CH2NH2 adsorbed on Al-terminated Ni2Al3(10-11) was studied in rev-vdW-DF2, where its shortest bond from adsorbate C to surface Al equals 2.06 Å, its shortest bond from adsorbate N to surface Al equals 2.05 Å, its C-H bond length within the adsorbate equals 1.10 Å, its C-N bond length within the adsorbate equals 1.52 Å and its N-H bond length within the adsorbate equals 1.03 Å.

Within rev-vdW-DF2, CH3N(CH2)CH3 adsorbed on Al-terminated NiAl(100) is found to have a shortest bond from adsorbate C to surface Al of 2.05 Å, a shortest bond from adsorbate N to surface Al of 2.10 Å and a longest C-N bond length within the adsorbate of 1.53 Å.